DFT results

| Formula | Symmetry | System | Theory | εzz (z normal to the (10-10) plane) [%] |
|---|---|---|---|---|
| In3GaO6 | No. 155 | under biaxial strain of +0.75% in the (10-10) plane | PBEsol | -0.662 |